DFT results

The Ga_Si-Zn_Si complex in Si (charge 0, spin 1/2, about Cs symmetry, nucleus: Si with 3 Si at 2.32 to 2.36 Å and 1 Zn at 2.39 Å, with the most spin, mean of 2 alike) was studied in PBEsol on HSE06 geometries (remark: probably depends on the cell's size), where its N↑ − N↓ in the atom's Voronoi cell equals 0.084 electrons.